Computed values

r2SCAN+rVV10 gives GaN:Sr,Si (8.33 and 8.33 cat%, respectively), layered hexagonal structure with the layers fixed flat (stress-free, one quasi-random Ga40Sr4Si4N48 cell) (remark: not checked against measurements) a total energy relative to the wurtzite structure of 459.2 meV per formula unit.
r2SCAN meta-GGA gives Na/B co-doped zinc-blende ZnO (16.7% Na and 16.7% B, as fractions of cation sites) (stress-free, one quasi-random Zn32Na8B8O48 cell) (remark: not checked against measurements) a total energy relative to the wurtzite structure of 15.4 meV per formula unit.